Within r2SCAN, a (110) slab of HgMg<sub>2</sub>F<sub>6</sub> (P4<sub>2</sub>/mnm, tetragonal) is found to have an IP of 8.3 eV.
Nb<sub>2</sub>BaO<sub>6</sub> (C222<sub>1</sub>, orthorhombic) was studied in Boltzmann equation in r2SCAN, where its off-diagonal share of the lattice thermal conductivity at 300 K from r2SCAN Boltzmann transport equals 34.00 %, its ratio of the largest to the smallest principal lattice thermal conductivity at 300 K calculated with r2SCAN equals 1.29, its lattice thermal conductivity along the least conductive direction at 300 K (r2SCAN) equals 1.79 W m⁻¹ K⁻¹, its mode-averaged phonon linewidth normalized by frequency at 300 K with the r2SCAN meta-GGA equals 3.7 % and its directionally averaged lattice thermal conductivity κ<sub>L</sub> at 300 K from the r2SCAN phonon BTE equals 1.97 W m⁻¹ K⁻¹.
ScDyCaSe<sub>4</sub> (Pnma, orthorhombic) was studied in r2SCAN, where its volumetric mass density equals 5.27 g/cm³ and its energy relative to competing phases equals 18 meV per atom.
Within Boltzmann equation in the hybrid HSE06, Sc<sub>2</sub>CaTe<sub>4</sub> (P2/m, monoclinic) is found to have a relative coherence contribution to the lattice thermal conductivity at 300 K (BTE, HSE06) of 3.48 %, a κ<sub>L</sub> anisotropy (max/min) at 300 K from the HSE06 phonon BTE of 2.30, a lattice thermal conductivity along the least conductive direction at 300 K (BTE, HSE06) of 2.09 W m⁻¹ K⁻¹, a mean relative phonon linewidth at 300 K (HSE06) of 1.9 % and a HSE06-BTE ⟨κ<sub>l</sub>⟩ at 300 K of 3.70 W m⁻¹ K⁻¹.
tetragonal perovskite TaNaO<sub>3</sub> was studied in r2SCAN, where its clamped-ion dielectric permittivity ε(∞) equals 4.73, its lowest zone-centre optical mode frequency equals -17 1/cm and its highest zone-centre vibrational frequency including the LO shift equals 921 1/cm.
Within r2SCAN, ScCuBa<sub>2</sub>O<sub>4</sub> (P4/mmm, tetragonal) is found to have a formation enthalpy of -2.8 eV/atom.
Within r2SCAN, SnIn<sub>2</sub>ZnO<sub>6</sub> (Ibca, orthorhombic) is found to have a volumetric mass density of 6.84 g/cm³, an energy relative to competing phases of 30 meV per atom and a cohesive energy (E<sub>coh</sub>) of 4.44 eV/atom.
Within Meep, on r2SCAN+rVV10, Sn<sub>2</sub>Zn<sub>3</sub>Ru<sub>2</sub> (Pnma, orthorhombic) is found to have a wire-grid polarisation extinction ratio for 248 nm light of 35.2 dB and a TM transmittance of the wire-grid polarizer at 248 nm of 47 %.